Computed values

A neutral Zn interstitial (Zn<sub>i</sub>) in Al<sub>2</sub>BaMgZn<sub>2</sub> (P-3m1) (24 atoms/cell) was studied in r²SCAN+D3(BJ)+SOC, where its density of states N(E) averaged over approximately E<sub>F</sub> ± 0.4 eV equals 0.412 states/eV per atom.
Within HISS, the (100) surface of Cu2InAlTe4 (I-42m) (15.2 Å film) is found to have a theoretical E<sub>g</sub> of 1.50 eV.
Within DFT-r2SCAN, Mg<sub>2</sub>Pt<sub>9</sub>Zr (P4/mmm) is found to have a lattice parameter a of 3.969 angstrom and a c-axis lattice parameter of 11.82 angstrom.
Within N12, Al<sub>2</sub>In<sub>2</sub>N<sub>7</sub>OSc<sub>4</sub> (R3m) (distant pair) (remark: doubtful: it includes the strain energy of another functional's geometry) is found to have a binding energy E<sub>b</sub> of the defect pair (negative for attraction) of 0.476 eV.
Within DFT-HSE06, a Pb dopant on an In site (PbIn) in ordered Ag<sub>3</sub>In<sub>0.5</sub>Al<sub>0.5</sub> (R-3) (sublattice concentration 1/4) (remark: doubtful) is found to have a ΔE<sub>sub</sub> of 0.50 eV.
Within DFT-HSE06, Ag<sub>3</sub>PdSn<sub>2</sub>Zr<sub>2</sub> (Pn-3m) is found to have a theoretical E<sub>g</sub> of 0.00 eV.
Within DFT-PBEsol, AsO<sub>8</sub>VY<sub>2</sub> (I-4) is found to have a static relative permittivity of 14.8.
A thin film exposing the (010) face of AlCo<sub>2</sub>NiPt<sub>2</sub> (approximately 7 Å thick, indexed in the unit cell of the ordered structure) was studied in DFT-HSE06 (remark: doubtful), where its E<sub>vac</sub> − E<sub>F</sub> equals 4.56 eV.